Computed values

HSE06 hybrid DFT run on double perovskite Ca2LuTaO6 finished: computed least direct gap = 5.68 eV, computed band gap with spin-orbit coupling = 5.59 eV, computed least direct gap with spin-orbit coupling = 5.59 eV
r2SCAN+rVV10 run on AlTeI (C2/m, no. 12) finished: hole mass (along b) = 0.39 m_e, hole mass (at 13° from the normal to the ab plane) = 2.1 m_e, hole mass (at 13° from a) = 2.4 m_e
r2SCAN meta-GGA run on SrAuScSe3 (Cmcm, no. 63) finished: nearest neighbours (Au–Se) = 2.53 Å, nearest neighbours (Sc–Se) = 2.78 Å, nearest neighbours (Sr–Se) = 3.10 Å
r2SCAN meta-GGA run on BaSrCuO3 (Imm2, no. 44) finished: bulk over shear modulus = 2.02, longitudinal sound speed = 5.26 km/s, transverse sound speed = 2.87 km/s, mean sound speed = 3.20 km/s, Debye temperature = 380 K, minimum lattice thermal conductivity = 0.97 W/(m K)